DFT results

Calculations on Na₄InBr₅ (I4/m) with N12 (remark: doubtful: it includes the strain energy of another functional's geometry) yield a formation energy of -1.30 eV atom⁻¹.
With PBEsol, we obtain for a (100) slab of LaPtInGa₂ (P4/nmm) (4.4 Å slab) a DOS near EF (about ±0.2 eV) of 0.461 states/eV per atom.
With HSE06, we obtain for stannite Cu2CdGeSe4 (I-42m) a median photon energy hν for optical transitions of 4.523 eV.
Calculations on Zr₃PdNiCuAl₃ (P6̄) with BEEF-vdW yield a DOS near EF (about ±0.4 eV) of 0.675 states/eV per atom.
With HSE06, we obtain for a (110) slab of VCo₄Al₅ (P4/mmm) (7.9 Å slab) a work function Φ of 4.54 eV.
Calculations on an atomically thin sheet of TaWSe₄ (Pmma) (thickness 1 layer) with optB86b-vdW yield a work function Φ of 5.48 eV.
Calculations on TiAl3 (I4/mmm) with vdW-DF2 yield a DOS near EF (about ±0.4 eV) of 0.409 states/eV per atom.
With HSE06, we obtain for neutral v_{Sr} in SrTiPt₂Al (I4̄m2) (25-atom supercell, referenced to the pure elements) (remark: doubtful: it includes the strain energy of another functional's geometry) a formation energy E_f of 3.22 eV.
With PET-OMat-S (machine-learned potential), we obtain for CuBSTe (I2₁2₁2₁) a V/N of 17.8 Å^3/atom.
With r2SCAN+SOC, we obtain for TiAgZn₆ (P4/mmm) a DOS near EF (about ±0.4 eV) of 0.343 states/eV per atom.
Calculations on Sc2TeSe (R-3m) with PET-OMAD-S (machine-learned potential) yield a shear modulus (VRH average) of 42.61 GPa, a Hill Young's modulus EH of 107.9 GPa, a second-order elastic constant C11 of 132.9 GPa, a second-order elastic constant C12 of 37.83 GPa, a second-order elastic constant C13 of 57.34 GPa and a second-order elastic constant C33 of 119.5 GPa.
Calculations on Sr₂Cu₃O₅ (Cmmm) with r2SCAN+D3(BJ) yield a V/N of 12.9 Å^3/atom.
With r2SCAN, we obtain for Cu substituting for Co in RbCoF3 (P4/mmm) (1 in 6) (remark: doubtful: the cells may be in different spin or electronic states, so their differences needn't come from the stated change) a DOS near EF (about ±0.4 eV) of 0.413 states/eV per atom.
Calculations on Zn_{Ga} (9-fold site) in YPd₆Ga₄ (P6̄m2) (1 of 12 replaced) with PBEsol yield a DOS near EF (about ±0.4 eV) of 0.403 states/eV per atom.
Calculations on a (100) slab of CoAu₂Zn₅ (I4/mmm) (3.9 Å slab) with HSEsol yield a work function Φ of 4.44 eV.
With PBEsol, we obtain for a (110) slab of Fe₅WSi₄ (P4/mmm) (5.8 Å slab) an average nearest-neighbor distance of 2.353 Å, a slab thickness between the outermost nuclei of 4.102 Å and a minimum distance between any two atoms of 2.300 Å.
Calculations on a (010) slab of In₂Ga₂P₃As (Cm) (8.1 Å slab) with HSE06 yield a surface formation energy of 0.58 J m-2.
With HSE06, we obtain for a thin (112̄0)-oriented layer of Cs₄KH₅ (about 9 Å thick, orientation given in the ordered crystal's axes, with thallium in place of the outermost cesium) an EA of 1.84 eV.
Calculations on a (001) slab of Nb₅Se₄ (I4/m) (6.8 Å slab) with PBEsol yield a DOS near EF (about ±0.2 eV) of 0.643 states/eV per atom.
With OFR2, we obtain for AuCuSn (P4/nmm) (remark: doubtful) a DOS near EF (about ±0.4 eV) of 0.334 states/eV per atom.
Calculations on Cl_{O} in NbO (Pm3̄m) (1 of 12 replaced) with EV93 yield a DOS near EF (about ±0.4 eV) of 0.458 states/eV per atom.
Calculations on a (100) slab of SrS₃ (Aea2) (16.9 Å slab) with HSE06 yield an EA of 2.86 eV.
With r2SCAN, we obtain for Cu₈Au (Immm) a crystal density of 10.60 g/cm^3, an average nearest-neighbor distance of 2.498 Å, a lattice constant a of 2.624 Å, a cell parameter along the b axis of 7.795 Å, a c lattice constant of 10.80 Å and a mean bond length at the Cu site for 12-fold coordination of 2.584 Å.
Calculations on K₂Mg₂AsBi (P4mm) with r2SCAN+SOC (remark: doubtful) yield a directionally averaged hole effective mass (harmonic mean) of 0.430 mₑ.